Simulation summary

Crystal	Space group	Case	measured	Theory	Remark	Result
Pb2Sn2TeSSe2	P4/mmm	+1.5% biaxial strain in the (100) plane	-	DFT (r2SCAN)	-	c-axis lattice parameter 37.42 angstrom; ρ 6.768 g/cm³; mean nearest-neighbour (NN) spacing 2.991 angstrom; distance from Pb to its farthest first-shell neighbor 3.351 angstrom; perpendicular strain ε_⊥ along the (100) normal -1.014 %
tetragonal BaHfFe2Si2	P4mm, #99	-0.8% biaxial strain in the (100) plane	-	DFT-PBE	-	c-axis lattice parameter 7.792 angstrom; ρ 6.599 g/cm³; mean nearest-neighbour (NN) spacing 2.526 angstrom; minimum distance from Fe to its nearest neighbors 2.302 angstrom; distance from Fe to its farthest first-shell neighbor 2.795 angstrom; perpendicular strain ε_⊥ along the (100) normal 0.356 %
rhombohedral ordered Sn0.2Si0.8C	R3m, #160	+1.5% biaxial strain in the (10-10) plane	-	DFT-PBEsol	-	c-axis lattice parameter 39.80 angstrom; ρ 4.139 g/cm³; mean nearest-neighbour (NN) spacing 1.921 angstrom; minimum distance from C to its nearest neighbors 1.870 angstrom; distance from C to its farthest first-shell neighbor 2.066 angstrom; perpendicular strain ε_⊥ along the (10-10) normal -0.559 %
Hf2GeSiO8	I-4	-1% biaxial strain in the (100) plane	-	DFT-PBE	-	c-axis lattice parameter 10.46 angstrom; ρ 8.024 g/cm³; mean nearest-neighbour (NN) spacing 1.794 angstrom; minimum distance from O to its nearest neighbors 1.670 angstrom; distance from O to its farthest first-shell neighbor 1.783 angstrom; perpendicular strain ε_⊥ along the (100) normal 0.765 %
tetragonal CoNbMo2O10	P4mm, #99	-	-	DFT-PBE	doubtful	c-axis lattice parameter 4.169 angstrom; average Co-site bond length (first coordination sphere) 1.727 angstrom
PrCuO2	R-3m	-1% uniaxial strain along [1-100]	unstrained PrCuO2 (delafossite, R-3m): a = 3.752, c = 17.086 Å	DFT-PBE	-	c-axis lattice parameter 17.15 angstrom; ρ 5.672 g/cm³; mean nearest-neighbour (NN) spacing 1.963 angstrom; minimum distance from O to its nearest neighbors 1.823 angstrom; distance from O to its farthest first-shell neighbor 1.823 angstrom; ⟨ε_⊥⟩ 0.374 %
hexagonal W2TaReS8	P-6m2, #187	-2% uniaxial strain along [11-20]	-	PBE+D3(BJ)	-	c-axis lattice parameter 23.92 angstrom; ρ 7.840 g/cm³; mean nearest-neighbour (NN) spacing 2.408 angstrom; minimum distance from W to its nearest neighbors 2.406 angstrom; distance from W to its farthest first-shell neighbor 2.428 angstrom; ⟨ε_⊥⟩ 0.416 %
HgZnTe2	R3m	-1% biaxial strain in the (11-20) plane	-	DFT-PBEsol	-	c-axis lattice parameter 43.30 angstrom; ρ 7.005 g/cm³; mean nearest-neighbour (NN) spacing 2.683 angstrom; minimum distance from Hg to its nearest neighbors 2.772 angstrom; distance from Hg to its farthest first-shell neighbor 2.788 angstrom; perpendicular strain ε_⊥ along the (11-20) normal 0.914 %
tetragonal HfWO5	I4mm, #107	at 12 GPa	-	DFT (r2SCAN)	doubtful	c-axis lattice parameter 8.482 angstrom; minimum distance from O to its nearest neighbors 1.761 angstrom; ΔV/V -11.05 %
hexagonal ordered W0.25Mo0.75Te2	P-6m2, #187	-1% uniaxial strain along [11-20]	-	rVV10	-	c-axis lattice parameter 28.53 angstrom; ρ 7.809 g/cm³; mean nearest-neighbour (NN) spacing 2.761 angstrom; minimum distance from Te to its nearest neighbors 2.760 angstrom; distance from Te to its farthest first-shell neighbor 2.771 angstrom; ⟨ε_⊥⟩ 0.216 %
tetragonal TaWC2	P4/mmm, #123	+1.2% biaxial strain in the (100) plane	-	DFT (r2SCAN)	-	c-axis lattice parameter 4.484 angstrom; ρ 14.75 g/cm³; mean nearest-neighbour (NN) spacing 2.209 angstrom; minimum distance from C to its nearest neighbors 2.209 angstrom; distance from C to its farthest first-shell neighbor 2.242 angstrom; perpendicular strain ε_⊥ along the (100) normal -0.867 %
rhombohedral ordered NiGe0.25Si0.75	R3, #146	+1.2% uniaxial strain along [1-100]	-	DFT (LDA)	-	c-axis lattice parameter 7.809 angstrom; ρ 7.176 g/cm³; mean nearest-neighbour (NN) spacing 2.347 angstrom; minimum distance from Si to its nearest neighbors 2.327 angstrom; distance from Si to its farthest first-shell neighbor 2.815 angstrom; ⟨ε_⊥⟩ -0.445 %